{"compound": "hexagonal MoSi2(10-11) slab with a layer of Mo adatoms on its Si-terminated surface", "system": "surface cell area 1.07 nm²", "method": "r2SCAN+rVV10//rev-vdW-DF2", "remark": "not checked against measurements; the surface itself rearranges; lies above a mixture of thinner and denser layers in rev-vdW-DF2; may be far too high, as forms that rebuild the surface were set aside", "adsorbate formation energy averaged over the layer, 7.5 nm⁻², taking Mo(s) as the zero of energy for Mo [eV]": 0.83, "adsorbate formation energy averaged over the layer, 9.4 nm⁻², taking Mo(s) as the zero of energy for Mo [eV]": 0.75}
{"compound": "chlorine adatom layer on the silicon-terminated Mo3Si(110) surface", "system": "surface cell area 1.35 nm²", "method": "optB88-vdW//rev-vdW-DF2", "remark": "not checked against measurements", "mean formation energy per adsorbate at 0.7 per nm², against Cl2(g) [eV]": -1.95, "mean formation energy per adsorbate at 3.0 per nm², against Cl2(g) [eV]": -1.97, "mean formation energy per adsorbate at 4.4 per nm², against Cl2(g) [eV]": -1.96, "mean formation energy per adsorbate at 5.9 per nm², against Cl2(g) [eV]": -1.98, "mean formation energy per adsorbate at 7.4 per nm², against Cl2(g) [eV]": -1.95, "mean formation energy per adsorbate at 8.9 per nm², against Cl2(g) [eV]": -1.86}